r²SCAN+rVV10 run on ferroelectric o-phase (Pca21) Hf0.5Zr0.5O2 (001) layer between two grounded W (110) contacts, 8 cation planes thick, ordered alloy, bcc W strained to fit the film, abrupt single-domain model, polarization counted from cubic fluorite, with 1/2 F added for each outermost cation at its top interface, polarized away from the top interface, at the interface that the polarization points toward (remark: not checked against measurements) finished: areal density of contacts from the film's O to the electrode's W = 8.8 per nm², shortest length of contacts from the film's O to the electrode's W = 2.02 Å, mean length of contacts from the film's O to the electrode's W = 2.10 Å, areal density of contacts from the film's Zr to the electrode's W = 15.1 per nm², shortest length of contacts from the film's Zr to the electrode's W = 2.81 Å, mean length of contacts from the film's Zr to the electrode's W = 3.25 Å